Calculated properties

Within optB88-vdW, PdNiGe$_{2}$ in Pmn2$_{1}$, No. 31 is found to have an electronic DOS in a window of about ±0.2 eV centered on the Fermi energy of 0.332 states/eV per atom.
Within DFT-PBEsol, the (100) surface of HfTiN in Cmmm (3.5 Å film) is found to have an electronic DOS in a window of about ±0.2 eV centered on the Fermi energy of 0.772 states/eV per atom.
GeSiCSn(11-20) surface in R3m, No. 160 (9.4 Å film) was studied in DFT-PBEsol, where its electronic DOS in a window of about ±0.2 eV centered on the Fermi energy equals 0.330 states/eV per atom.
The (0001) surface of hcp Sc in P63/mmc (12.7 Å film) was studied in DFT-PBEsol, where its electronic DOS in a window of about ±0.2 eV centered on the Fermi energy equals 2.538 states/eV per atom.